Simulation summary

At the r2SCAN molecular dynamics level, one impact of a neutral 25 eV Ar atom on α-cristobalite SiO$_2$(101) bearing 4.9 single silanol groups per nm² (incident along the normal, aimed at a point 0.1 Å from the highest Si atom, on a line that passes 0.87 Å from O at the top and 1.68 Å from H 0.1 Å above the top, slab at 0 K, depths below the host's highest atom, negative above it) (remark: the total energy wasn't well conserved; one trajectory, not a mean) shows a kinetic energy of the slab (at 1.2 fs) of 0.00 eV, a kinetic energy of the slab (at 7.1 fs) of 0.00 eV, a kinetic energy of the slab (at 13 fs) of 0.06 eV, a kinetic energy of the slab (at 20.4 fs) of 2.93 eV, a kinetic energy of the slab (at 28.4 fs) of 10.61 eV and a kinetic energy of the slab (at 39.4 fs) of 10.44 eV. According to r2SCAN molecular dynamics, one impact of a neutral 15 eV Ar atom on clean Si$_{0.5}$Ge$_{0.5}$(100) with the p(2×2) buckled-dimer reconstruction (incident along the normal, aimed at a point 0.1 Å from the highest atom, which is Ge, on a line that passes 0.09 Å from Ge at the top and 1.84 Å from Ge 1.7 Å below the top, slab at 0 K, depths below the host's highest atom, negative above it) (remark: one trajectory, not a mean) has a kinetic energy of the slab (at 78.2 fs) of 10.47 eV, a kinetic energy of the slab (at 119.7 fs) of 6.07 eV and a kinetic energy of the slab (at 539.7 fs) of 2.77 eV. At the r2SCAN molecular dynamics level, one impact of a neutral 15 eV Ar atom on Cl-dosed clean Cu(111), 9.1 Cl atoms/nm² (normally incident, aim offset 0.1 Å from the highest Cu atom, line passing Cl (1.6 Å above the top) at 1.83 Å and Cl (1.6 Å above the top) at 1.97 Å, slab 0 K, depth origin at the host's highest atom, increasing downward, negative above) (remark: one trajectory, not a mean) shows a kinetic energy of the slab (at 320.7 fs) of 5.78 eV and a kinetic energy of the slab (at 360.9 fs) of 4.32 eV. At the r2SCAN molecular dynamics level, one impact of a neutral 25 eV Ne atom on NH$_2$- and NH-terminated a-Si$_3$N$_4$ (rearranged structure) (θ$_i$ = 0°, aimed at a spot 0.1 Å from the highest-lying Si atom, trajectory line 0.60 Å from H lying 0.7 Å above the top and 0.66 Å from N lying at the top, T = 0 K, depth counted down from the host's highest atom, negative above it) (remark: one trajectory, not a mean; a learned potential made the glass) shows a kinetic energy of the slab (at 121.1 fs) of 6.10 eV and a kinetic energy of the slab (at 363.8 fs) of 3.28 eV.